{"formula": "aqueous [Ti(C5H7O2)(OH)3(H2O)]", "case": "octahedral, singlet, ligand bound by 2 carbonyl O; ligand, in any protonation state: acetylacetonate", "xc": "B3LYP-D4/C-PCM with 12 explicit outer waters", "mean bond length from Ti to the ligand's carbonyl O [Å]": 2.078, "mean bond length from Ti to hydroxide [Å]": 1.849, "mean bond length from Ti to water [Å]": 2.232, "number of hydrogen bonds donated to the outer waters": 5, "number of hydrogen bonds accepted from the outer waters": 5}